First-principles data

[r2SCAN] ZrPdHg2 [P4/mmm] (remark: doubtful: two programs disagree under PBEsol): energy relative to the composition-weighted average of ZrHg and PdHg in their P4/mmm forms = 48.89 meV/atom